Simulation summary

| Formula | Case | Functional | Remark | Activation barrier (from the adsorbed state) [eV] | Transition-state energy (relative to the separated reactants) [eV] | Reverse barrier (from the adsorbed products) [eV] | Overall barrier (largest rise from any state to a later one, desorption included) [eV] |
|---|---|---|---|---|---|---|---|
| α-cristobalite SiO2(101) at a hydroxyl coverage of 4.9 nm⁻² (one OH per silanol Si) | reaction O-SiH2(NHtBu)* + N2O → O-SiH(NHtBu)(OH)* + N2 (oxidant's insertion; following O-H* + SiH2(NHtBu)2 → O-SiH2(NHtBu)* + tBuNH2; the grafted Si is bonded to one O of the surface), 1.63 nm² cell | HSE06-D3(BJ)//r2SCAN+rVV10 | not checked against measurements; a lower path may exist | 2.22 | 1.94 | 6.38 | 2.22 |